HSE06+D3, of the electrons alone, at long wavelengths predicts that YIrSeS2 in No. 62 has a birefringence of 0.426 and a refractive index of 3.277.
r²SCAN0, of the electrons alone, at long wavelengths gives Cs4Al2O4(O2) in No. 12 a birefringence of 0.051 and a refractive index of 1.636.
r²SCAN, of the electrons alone, at long wavelengths gives ScAlO3 in No. 161 a birefringence of 0.058 and a refractive index of 1.976.
r²SCAN, of the electrons alone, at long wavelengths predicts that ScAlCTe in No. 33 has a birefringence of 0.157 and a refractive index of 3.232.
r²SCAN, of the electrons alone, at long wavelengths gives LiTaWO6 in No. 146 a birefringence of 0.023 and a refractive index of 2.260.
HSE06, on the structure from r²SCAN, of the electrons alone, at long wavelengths predicts that CaMgMn2O4 in Cmmm has a birefringence of 0.003 and a refractive index of 1.987.
B3LYP, of the electrons alone, at long wavelengths predicts that Ti3SnO8 in Pm has a birefringence of 0.375 and a refractive index of 2.174.
HSEsol, of the electrons alone, at long wavelengths gives zinc-blende AlSb a birefringence of 0.000 and a refractive index of 3.159. As measured, AlSb (F-43m) has a refractive index of 3.4 (approximate).
r²SCANh, of the electrons alone, at long wavelengths predicts that NdPaO4 in No. 166 has a birefringence of 0.020 and a refractive index of 2.158.
r²SCANh, of the electrons alone, at long wavelengths predicts that ordered Ba0.5Sr0.5ZrSe0.5S2.5 in No. 11 has a birefringence of 0.285 and a refractive index of 2.546.
r²SCAN, of the electrons alone, at long wavelengths predicts that SiC3 in No. 186 has a birefringence of 0.842 and a refractive index of 2.425.
r²SCANh, of the electrons alone, at long wavelengths predicts that KHI2 in P21/c has a birefringence of 0.282 and a refractive index of 1.707.